Within r²SCAN-D4/SMD//B3LYP-D4, Si–O bond cleavage in SiH(OSiH3)2–OSiH3 (HSQ cluster model) by HF2⁻ in aqueous solution (plus 3 explicit H2O, etchant conc. 1 M, proceeding associatively) (remark: this method missed its lab check; no saddle was found, so a constrained structure stands in for it) is found to have a ΔG_TS1 relative to the sum of the isolated reactants (Si–F bond making, T = 25 °C) of 41.3 kJ mol⁻¹. Within r²SCAN-D4/SMD//B3LYP-D4, aqueous Si-O scission with H3PO4 as the etching species (Si(OH)3-OSiH3 cluster for SiO2) (plus 4 explicit H2O, etchant conc. 1 M, proceeding associatively) (remark: this method missed its lab check; in ωB97M-V/SMD it lies below a neighboring minimum, so is no barrier from that side) is found to have a ΔG‡(TS1) vs. separated reactants (Si–O formation + H transfer, 25 °C) of 48.5 kJ mol⁻¹. Within ωB97M-V/SMD//B3LYP-D4, Ge–Ge bond rupture on OH⁻ attack in aqueous medium (germanium represented by the cluster GeH2(GeH3)–GeH3) (extra explicit H2O: 6, etchant: 1 mol/L, pathway: direct, no adduct) (remark: this method missed its lab check; no saddle was found, so a constrained structure stands in for it) is found to have a G_rel of the first TS (Ge-O forming, Ge-Ge breaking) at 25 °C, referenced to the free reactants of 88.7 kJ mol⁻¹. the splitting of the SiH2-Si bond by HF at a (100)-type edge atom of a water-solvated ten-atom silicon cage with dangling bonds saturated by hydrogen (plus 3 explicit H2O, etchant conc. 1 M, proceeding associatively) was studied in PBE0-D3(BJ)/SMD//B3LYP-D4 (remark: this method missed its lab check; in ωB97M-V/SMD it lies below a neighboring minimum, so is no barrier from that side), where its Gibbs energy change at 25 °C on going from the separated reactants to transition state 1 (Si-F formation accompanied by 2 H transfers) equals 72.2 kJ mol⁻¹ and its relative Gibbs energy of the third transition state (hydrogen transfer, 25 °C, separated reactants = 0) equals 94.0 kJ mol⁻¹. the aqueous oxidation of the Si-Si bond of Si(OH)F-Si on an edge of a ten-atom cage cut from silicon and capped with H, as on a (100) face (a cluster model of silicon) by peracetic acid with HF (3 further explicit waters, etchant at 1 mol/L, its parts already together, multistep oxidation) was studied in LC-ωPBE-D3(BJ)/SMD//B3LYP-D4 (remark: this method missed its lab check; in ωB97M-V/SMD it lies below a neighboring minimum, so is no barrier from that side), where its ΔG‡(TS1) vs. separated reactants (Si–O formation + H transfer, 25 °C) equals 42.9 kJ mol⁻¹ and its G_rel of the 2nd TS (H transfer, 25 °C, reference: reactants at infinite separation) equals 40.9 kJ mol⁻¹. Within ωB97M-V/SMD//B3LYP-D4, the aqueous cleavage of the Si-N bond of SiF3-N(CH3)SiH3 (a cluster model of SiCN) by F⁻ (3 further explicit waters, etchant at 1 mol/L, associative path) (remark: this method missed its lab check; no saddle was found, so a constrained structure stands in for it; in ωB97M-V/SMD it lies below a neighboring minimum, so is no barrier from that side) is found to have a ΔG_TS1 relative to the sum of the isolated reactants (Si–F bond making, T = 25 °C) of 31.5 kJ mol⁻¹. Within LC-ωPBE-D3(BJ)/SMD//B3LYP-D4, water-induced Si–Br bond scission in the Si(SiH3)3–Br cluster model of post-halogen-etch Si in aqueous media (associative pathway in pure water, 4 extra explicit H2O) (remark: this method missed its lab check; no saddle was found, so a constrained structure stands in for it) is found to have a ΔG_TS1 relative to the sum of the isolated reactants (Si–O bond making, T = 25 °C) of 35.8 kJ mol⁻¹. the oxidation of the Si–Si bond in the silicon cluster model Si(SiH3)F2-SiH3 by HO2⁻ in aqueous solution (stepwise oxidative pathway, 1 M etchant, 2 added explicit waters) was studied in PBE0-D3(BJ)/SMD//B3LYP-D4 (remark: this method missed its lab check; in ωB97M-V/SMD it lies below a neighboring minimum, so is no barrier from that side), where its ΔG_TS1 relative to the sum of the isolated reactants (Si–O bond making, T = 25 °C) equals 26.4 kJ mol⁻¹. the oxidation of the Si-Sn bond in the SiGeSn cluster model SiH3-SnH3 by aqueous peracetic acid (stepwise oxidative pathway, 1 M etchant, 3 added explicit waters) was studied in PBE0-D3(BJ)/SMD//B3LYP-D4 (remark: this method missed its lab check; no saddle was found, so a constrained structure stands in for it), where its ΔG_TS1 relative to the sum of the isolated reactants (Si–O bond making, T = 25 °C) equals 89.7 kJ mol⁻¹. Within PBE0-D3(BJ)/SMD//B3LYP-D4, the aqueous cleavage of the Si-Si bond of Si(OSiH3)2(SiH3)-SiH3 (a cluster model of silicon under its native oxide) by F⁻ (plus 3 explicit H2O, etchant conc. 1 M, proceeding associatively) (remark: this method missed its lab check; no saddle was found, so a constrained structure stands in for it; in ωB97M-V/SMD it lies below a neighboring minimum, so is no barrier from that side) is found to have a ΔG_TS1 relative to the sum of the isolated reactants (Si–F bond making, T = 25 °C) of 31.2 kJ mol⁻¹. the oxidation of the Si-Si bond of SiF-Si by H2O2 with HCl in water, at a corner of a ten-atom silicon cage capped with H as on a (111) face (cluster model) (3 extra explicit H2O, preassociated etchant at 1 mol/L, multistep oxidation) was studied in PBE0-D3(BJ)/SMD//B3LYP-D4 (remark: this method missed its lab check; in ωB97M-V/SMD it lies below a neighboring minimum, so is no barrier from that side), where its ΔG‡(TS1) vs. separated reactants (Si–O formation + H transfer, 25 °C) equals 89.2 kJ mol⁻¹. Si–Si bond scission by OH⁻ in water for the silicon model cluster Si(SiH3)F2–SiH3 (plus 6 explicit H2O, etchant conc. 1 M, proceeding associatively) was studied in PBE0-D3(BJ)/SMD//B3LYP-D4 (remark: this method missed its lab check; in ωB97M-V/SMD it lies below a neighboring minimum, so is no barrier from that side), where its ΔG‡(TS1) vs. separated reactants (Si–O formation + H transfer, 25 °C) equals 23.3 kJ mol⁻¹. the aqueous cleavage of the Si-O bond of Si(OH)3-OAl(OH)3⁻ (a cluster model of a silicate of Al) by water (helped by H3PO4) (3 further explicit waters, etchant at 1 mol/L, associative path) was studied in r²SCAN-D4/SMD//B3LYP-D4 (remark: this method missed its lab check; in ωB97M-V/SMD it lies below a neighboring minimum, so is no barrier from that side; includes the metal's uptake of water; the metal may hold too few waters; forms with a further bridge, which can be much lower, were left out), where its ΔG‡(TS1) vs. separated reactants (Si–O formation + H transfer, 25 °C) equals 40.5 kJ mol⁻¹ and its G_rel of the 2nd TS (H transfer, 25 °C, reference: reactants at infinite separation) equals 34.0 kJ mol⁻¹. the attack of HCl in water that splits the Al–O bond of the anionic aluminum silicate model cluster [Al(OH)3–OSi(OH)3]⁻ (pathway with the new ligand coordinating to the metal first, 3 additional explicit waters, preformed etchant complex at 1 mol/L) was studied in r²SCAN-D4/SMD//B3LYP-D4 (remark: this method missed its lab check; includes the metal's uptake of water; the metal may hold too few waters; forms with a further bridge, which can be much lower, were left out), where its ΔG‡(TS1) vs. separated reactants (Al–Cl formation + H transfer, 25 °C) equals 6.6 kJ mol⁻¹. Within r²SCAN-D4/SMD//B3LYP-D4, the aqueous cleavage of the Ge-O bond of GeF3-OSi(OH)3 (a cluster model of a silicate of Ge) by H2O2 (keeping its O-O bond) (3 further explicit waters, etchant at 1 mol/L, associative path) (remark: this method missed its lab check; no saddle was found, so a constrained structure stands in for it) is found to have a ΔG_TS1 relative to the sum of the isolated reactants (Ge–O bond making, T = 25 °C) of 11.4 kJ mol⁻¹. Si–N bond cleavage in SiF3-NHCH3 (a cluster model of SiCN) by F⁻ in aqueous solution (plus 3 explicit H2O, etchant conc. 1 M, proceeding associatively) was studied in ωB97M-V/SMD//B3LYP-D4 (remark: this method missed its lab check; no saddle was found, so a constrained structure stands in for it), where its ΔG_TS1 relative to the sum of the isolated reactants (Si–F bond making, T = 25 °C) equals 26.9 kJ mol⁻¹. Within ωB97M-V/C-PCM//B3LYP-D4, acid hydrolysis of the Si–C bond in the low-k organosilicate cluster model Si(OH)3-CH3 by aqueous H3O⁺ (4 extra explicit H2O, [etchant] = 1 M, dissociative mechanism) (remark: this method missed its lab check; a structure keeps a stray imaginary mode; probably too high, as the hydronium must stay beside the bond) is found to have a Gibbs energy of the first transition state relative to the separated reactants (Si-C breaks and H transfer, 25 °C) of 165.4 kJ/mol.